Simulation summary

With r²SCAN, we obtain for an O atom (bonded to 3 In and 1 Ga at 1.88 to 2.49 Å) in amorphous oxide with a metal composition of In:Ga:Zn = 5:1:3 (pristine, quenched model 5) (remark: such values missed their lab check; a learned potential made the glass) a quadrupole coupling C_Q of ¹⁷O of 2.54 MHz and a field-gradient asymmetry η of 0.85.
With r²SCAN, we obtain for an O atom (bonded to 3 Ga; to 1 In and 3 Ga without the defect; 3.03 Å from the defect) at an O vacancy (charge 0; the missing O was bonded to 3 In and 1 Ga; nearest metals Ga at 1.6 Å, In at 1.8 Å, In at 2.6 Å, In at 2.7 Å and Ga at 3.2 Å) in amorphous oxide with a metal composition of In:Ga:Zn = 1:4:1 (remark: such values missed their lab check; a learned potential made the glass) a quadrupole coupling C_Q of ¹⁷O of 3.40 MHz and a field-gradient asymmetry η of 0.52.
With HSE06 on r2SCAN geometries, we obtain for an O atom (bonded to 3 Ga at 1.83 to 1.95 Å) in amorphous Ga-Zn oxide (Ga:Zn = 2:1) (defect-free, quenched sample 6) (remark: such values missed their lab check; a learned potential made the glass) a quadrupole coupling C_Q of ¹⁷O of 6.05 MHz.
With HSE06 on r2SCAN geometries, we obtain for an O atom (bonded to 2 In and 2 Zn at 1.90 to 2.32 Å) in amorphous In-Zn oxide (In:Zn = 1:2) (defect-free, quenched sample 7) (remark: such values missed their lab check; a learned potential made the glass) a quadrupole coupling C_Q of ¹⁷O of -3.61 MHz.
Calculations on an O atom (bonded to 3 Ga; 3.00 Å from the defect) at an O vacancy (charge +2; the missing O was bonded to 3 Ga; nearest metals Ga at 2.3 Å, Ga at 2.3 Å, Ga at 2.5 Å, Ga at 3.1 Å and Ga at 3.1 Å) in amorphous Ga$_{2}$O$_{3}$ with HSE06 on r2SCAN geometries (remark: such values missed their lab check; a learned potential made the glass) yield a quadrupole coupling C_Q of ¹⁷O of 5.14 MHz.
Calculations on an O atom (bonded to 4 In at 2.07 to 2.23 Å) in amorphous In-Zn oxide (In:Zn = 5:1) (defect-free, quenched sample 4) with r²SCAN (remark: such values missed their lab check; a learned potential made the glass) yield a quadrupole coupling C_Q of ¹⁷O of -3.01 MHz and a field-gradient asymmetry η of 0.42.
With r²SCAN, we obtain for an O atom (bonded to 1 Ga and 3 Zn at 1.90 to 2.22 Å) in amorphous Ga-Zn mixed oxide with a molar Ga-to-Zn ratio of 1:1 (pristine, quenched model 6) (remark: such values missed their lab check; a learned potential made the glass) a quadrupole coupling C_Q of ¹⁷O of -2.21 MHz and a field-gradient asymmetry η of 0.70.
With r²SCAN, we obtain for an O atom (bonded to 1 Ga and 2 Zn; 2.83 Å from the defect) at an O vacancy holding two H (charge +2; as one H on metal and a hydroxyl; the missing O was bonded to 1 Ga and 3 Zn; nearest metals Zn at 1.9 Å, Zn at 2.0 Å, Zn at 2.3 Å, Ga at 3.1 Å and Zn at 3.4 Å) in amorphous In-Ga-Zn oxide (In:Ga:Zn = 2:1:3) (remark: such values missed their lab check; a learned potential made the glass) a quadrupole coupling C_Q of ¹⁷O of 4.08 MHz and a field-gradient asymmetry η of 0.41.
Calculations on an O atom (bonded to 2 Ga and 1 Zn; 2.97 Å from the defect) at an O vacancy (charge +2; the missing O was bonded to 2 In, 1 Ga and 1 Zn; nearest metals In at 2.3 Å, In at 2.6 Å, Zn at 2.7 Å, Ga at 2.7 Å and In at 3.4 Å) in amorphous oxide with a metal composition of In:Ga:Zn = 2:3:1 with LAK on r2SCAN geometries (remark: such values missed their lab check; a learned potential made the glass) yield a quadrupole coupling C_Q of ¹⁷O of 5.79 MHz.
Calculations on an O atom (bonded to 3 Ga; 3.79 Å from the defect) at an O vacancy holding one H (charge +1; as H on metal; the missing O was bonded to 3 Ga; nearest metals Ga at 1.6 Å, Ga at 2.8 Å, Ga at 2.9 Å, In at 3.1 Å and Ga at 3.5 Å) in amorphous In-Ga oxide (In:Ga = 1:2) with HSE06 on r2SCAN geometries (remark: such values missed their lab check; a learned potential made the glass) yield a quadrupole coupling C_Q of ¹⁷O of 6.14 MHz.
Calculations on an O atom (bonded to 1 In, 1 Ga and 2 Zn; to 1 In and 3 Zn without the defect; 3.45 Å from the defect) at an O vacancy holding two H (charge 0; as two H on metals; the missing O was bonded to 4 Zn; nearest metals Zn at 1.9 Å, Zn at 1.9 Å, Zn at 1.9 Å, Zn at 2.2 Å and Ga at 3.5 Å) in amorphous In-Ga-Zn oxide (In:Ga:Zn = 5:1:6) with HSE06 on r2SCAN geometries (remark: such values missed their lab check; a learned potential made the glass) yield a quadrupole coupling C_Q of ¹⁷O of 2.58 MHz.
With HSE06 on r2SCAN geometries, we obtain for an O atom (bonded to 2 In and 2 Zn; 3.75 Å from the defect) at interstitial H (charge +1; as a hydroxyl; nearest metals Zn at 2.4 Å, Zn at 2.5 Å, Zn at 2.5 Å, Zn at 2.6 Å and In at 2.7 Å) in amorphous In-Zn mixed oxide with a molar In-to-Zn ratio of 1:5 (remark: such values missed their lab check; a learned potential made the glass) a quadrupole coupling C_Q of ¹⁷O of -2.68 MHz.
With LAK on r2SCAN geometries, we obtain for an O atom (bonded to 2 Ga and 1 Zn; 2.56 Å from the defect) at interstitial H (charge +1; as a hydroxyl; nearest metals Ga at 2.3 Å, Ga at 2.6 Å, In at 2.8 Å, Zn at 2.9 Å and In at 3.0 Å) in a-InGaZnO$_{4}$ obtained at a quenching rate of 3 K ps⁻¹ (remark: such values missed their lab check; a learned potential made the glass; includes a lasting rearrangement of the glass) a quadrupole coupling C_Q of ¹⁷O of 4.37 MHz.
Calculations on an O atom (bonded to 1 In, 2 Ga and 1 Zn at 1.85 to 2.15 Å) in amorphous In-Ga-Zn oxide (In:Ga:Zn = 3:2:1) (defect-free, quenched sample 4) with HSE06 on r2SCAN geometries (remark: such values missed their lab check; a learned potential made the glass) yield a quadrupole coupling C_Q of ¹⁷O of -3.24 MHz.
Calculations on an O atom (bonded to 3 In and 1 Ga; 3.00 Å from the defect) at an O vacancy with one H 2.6 Å away (charge -1; as H on metal; the missing O was bonded to 3 In; the metals nearest to the vacant site are In at 1.6 Å, In at 2.2 Å, In at 2.5 Å, In at 2.8 Å and Ga at 3.0 Å) in amorphous In-Ga oxide (In:Ga = 3:1) with LAK on r2SCAN geometries (remark: such values missed their lab check; a learned potential made the glass; it may ionize in a larger cell; metals trap two of the electrons, and in HSE06 such forms are almost never as stable as charge +1) yield a quadrupole coupling C_Q of ¹⁷O of 2.18 MHz.
Calculations on an O atom (bonded to 2 In and 2 Ga at 1.91 to 2.33 Å) in amorphous In-Ga oxide (In:Ga = 2:1) (defect-free, quenched sample 8) with HSE06 on r2SCAN geometries (remark: such values missed their lab check; a learned potential made the glass) yield a quadrupole coupling C_Q of ¹⁷O of 1.60 MHz.
With LAK on r2SCAN geometries, we obtain for an O atom (bonded to 3 Ga; 2.56 Å from the defect) at an O vacancy holding one H (charge -1; as H on metal; the missing O was bonded to 4 Ga; nearest metals Ga at 1.4 Å, Ga at 1.8 Å, Ga at 2.3 Å, Ga at 2.5 Å and Ga at 3.3 Å) in amorphous In-Ga oxide (In:Ga = 1:5) (remark: such values missed their lab check; a learned potential made the glass; it may ionize in a larger cell; metals trap two of the electrons, and in HSE06 such forms are almost never as stable as charge +1; the sign means little, as η is near 1) a quadrupole coupling C_Q of ¹⁷O of -4.49 MHz.
With r²SCAN, we obtain for an O atom (neighbours Ga at 1.85 Å (which has 4 O), Zn at 1.97 Å (3 O), In at 2.10 Å (5 O); 2.73 Å from the defect) at an O vacancy holding one H (charge +1; as H on metal; the missing O was bonded to 1 In and 2 Zn; nearest metals Zn at 1.7 Å, Zn at 1.7 Å, Zn at 2.8 Å, In at 3.0 Å and In at 3.3 Å) in amorphous oxide with a metal composition of In:Ga:Zn = 1:1:4 (remark: such values missed their lab check; a learned potential made the glass; includes a lasting rearrangement of the glass) a quadrupole coupling C_Q of ¹⁷O of 4.26 MHz and a field-gradient asymmetry η of 0.81.
With r²SCAN, we obtain for an O atom (bonded to 3 Ga; to 2 Ga without the defect; 2.83 Å from the defect) at an O vacancy with one H 3.6 Å away (charge -1; as H on metal; the missing O was bonded to 1 Ga and 3 Zn; the metals nearest to the vacant site are Zn at 1.2 Å, Ga at 1.6 Å, Zn at 2.4 Å, Ga at 3.0 Å and Ga at 3.5 Å) in amorphous oxide with a metal composition of In:Ga:Zn = 1:3:2 (remark: such values missed their lab check; a learned potential made the glass; metals trap two of the electrons, and in HSE06 such forms are almost never as stable as charge +1) a quadrupole coupling C_Q of ¹⁷O of 4.17 MHz and a field-gradient asymmetry η of 0.52.
With HSE06 on r2SCAN geometries, we obtain for an O atom (bonded to 1 In and 2 Ga at 1.85 to 2.04 Å) in amorphous oxide with a metal composition of In:Ga:Zn = 3:1:1 (pristine, quenched model 6) (remark: such values missed their lab check; a learned potential made the glass) a quadrupole coupling C_Q of ¹⁷O of 5.17 MHz.
With HSE06 on r2SCAN geometries, we obtain for an O atom (bonded to 2 In and 1 Zn; 3.46 Å from the defect) at an O vacancy (charge +2; the missing O was bonded to 4 In; nearest metals In at 2.4 Å, In at 2.5 Å, In at 2.5 Å, In at 2.7 Å and Zn at 3.5 Å) in amorphous In-Zn mixed oxide with a molar In-to-Zn ratio of 2:1 (remark: such values missed their lab check; a learned potential made the glass) a quadrupole coupling C_Q of ¹⁷O of 5.52 MHz.
Calculations on an O atom (of a hydroxyl; neighbours Ga at 1.87 Å (which has 4 O), Zn at 2.03 Å (4 O); H at 0.976 Å; 0.98 Å from the defect) at interstitial H (charge -1; as a hydroxyl; nearest metals Ga at 2.3 Å, Zn at 2.4 Å, Ga at 2.6 Å, Ga at 2.7 Å and Zn at 2.8 Å) in amorphous Ga-Zn mixed oxide with a molar Ga-to-Zn ratio of 1:2 with HSE06 on r2SCAN geometries (remark: such values missed their lab check; a learned potential made the glass; it may ionize in a larger cell; metals trap two of the electrons, and in HSE06 such forms are almost never as stable as charge +1) yield a quadrupole coupling C_Q of ¹⁷O of 7.14 MHz and a field-gradient asymmetry η of 0.53.
Calculations on an O atom (bonded to 5 In; to 3 In without the defect; 3.09 Å from the defect) at interstitial H (charge -1; as a hydroxyl; nearest metals In at 2.4 Å, In at 2.5 Å, In at 2.7 Å, In at 2.9 Å and In at 2.9 Å) in amorphous In$_{2}$O$_{3}$ with r²SCAN (remark: such values missed their lab check; a learned potential made the glass; it may ionize in a larger cell; metals trap two of the electrons, and in HSE06 such forms are almost never as stable as charge +1; includes a lasting rearrangement of the glass) yield a quadrupole coupling C_Q of ¹⁷O of -1.42 MHz and a field-gradient asymmetry η of 0.68.
Calculations on an O atom (bonded to 1 Ga and 3 Zn; 3.61 Å from the defect) at an O vacancy holding two H (charge +2; as one H on metal and a hydroxyl; the missing O was bonded to 1 Ga and 3 Zn; nearest metals Ga at 1.7 Å, Zn at 2.1 Å, Zn at 2.1 Å, Zn at 2.3 Å and Zn at 3.4 Å) in amorphous Ga-Zn mixed oxide with a molar Ga-to-Zn ratio of 1:5 with HSE06 on r2SCAN geometries (remark: such values missed their lab check; a learned potential made the glass) yield a quadrupole coupling C_Q of ¹⁷O of 1.73 MHz.
Calculations on an O atom (bonded to 3 Ga and 1 Zn; to 2 Ga and 1 Zn without the defect; 2.70 Å from the defect) at interstitial H (charge -1; as a hydroxyl; nearest metals Zn at 2.5 Å, In at 2.6 Å, In at 2.8 Å, In at 2.9 Å and In at 3.3 Å) in amorphous oxide with a metal composition of In:Ga:Zn = 10:1:1 with r²SCAN (remark: such values missed their lab check; a learned potential made the glass; it may ionize in a larger cell; metals trap two of the electrons, and in HSE06 such forms are almost never as stable as charge +1) yield a quadrupole coupling C_Q of ¹⁷O of -3.70 MHz and a field-gradient asymmetry η of 0.54.
Calculations on an O atom (neighbours Zn at 1.93 Å (which has 4 O), In at 2.03 Å (4 O), Zn at 2.05 Å (5 O), Zn at 2.08 Å (4 O); 2.42 Å from the defect) at an O vacancy (charge +2; the missing O was bonded to 2 In and 2 Zn; nearest metals In at 2.4 Å, In at 2.7 Å, Zn at 2.7 Å, Zn at 2.7 Å and Zn at 2.7 Å) in amorphous In-Zn mixed oxide with a molar In-to-Zn ratio of 1:1 with HSE06 on r2SCAN geometries (remark: such values missed their lab check; a learned potential made the glass) yield a quadrupole coupling C_Q of ¹⁷O of 2.55 MHz and a field-gradient asymmetry η of 0.79.
Calculations on an O atom (bonded to 3 Zn; 3.90 Å from the defect) at interstitial H (charge +1; as a hydroxyl; nearest metals Zn at 2.4 Å, Zn at 2.4 Å, Zn at 2.6 Å, Ga at 2.8 Å and Zn at 2.8 Å) in amorphous oxide with a metal composition of In:Ga:Zn = 1:3:6 with LAK on r2SCAN geometries (remark: such values missed their lab check; a learned potential made the glass; includes a lasting rearrangement of the glass) yield a quadrupole coupling C_Q of ¹⁷O of 3.35 MHz.
With r²SCAN, we obtain for an O atom (bonded to 2 Ga and 1 Zn; 3.22 Å from the defect) at interstitial H (charge -1; as a hydroxyl; nearest metals Ga at 2.5 Å, Zn at 2.5 Å, Ga at 2.6 Å, Ga at 2.7 Å and Ga at 2.9 Å) in amorphous Ga-Zn mixed oxide with a molar Ga-to-Zn ratio of 5:1 (remark: such values missed their lab check; a learned potential made the glass; metals trap two of the electrons) a quadrupole coupling C_Q of ¹⁷O of 5.60 MHz and a field-gradient asymmetry η of 0.52.
Calculations on an O atom (bonded to 1 In and 2 Ga; 3.83 Å from the defect) at an O vacancy holding two H (charge +2; as one H on metal and a hydroxyl; the missing O was bonded to 2 Ga and 1 Zn; nearest metals Ga at 1.6 Å, Zn at 2.7 Å, Ga at 2.8 Å, Ga at 2.8 Å and Ga at 3.1 Å) in amorphous oxide with a metal composition of In:Ga:Zn = 1:2:1 with r²SCAN (remark: such values missed their lab check; a learned potential made the glass; the sign means little, as η is near 1) yield a quadrupole coupling C_Q of ¹⁷O of 4.35 MHz and a field-gradient asymmetry η of 1.